HfIr2In (space group I4/mmm) by PBEsol → density of states within about 0.4 eV of the Fermi level 0.227 states/eV per atom
NbVC (space group C2/m, #12), point defect Va_C⁰ (next to 4 Nb and 2 V), 36-atom simulation cell by PBEsol → density of states within about 0.4 eV of the Fermi level 0.684 states/eV per atom
hexagonal MgB2, point defect Ti_Mg, 1-in-8 replacement by PBEsol → density of states within about 0.4 eV of the Fermi level 0.257 states/eV per atom
Mg3Ru3Ga2B (space group P31m, #157), point defect Mn_Mg, 1-in-9 replacement by PBEsol → density of states within about 0.4 eV of the Fermi level 0.558 states/eV per atom, spin polarisation near the Fermi level 4.08 %, net spin moment of the cell 3.037 μB, largest spin moment on one atom 2.812 μB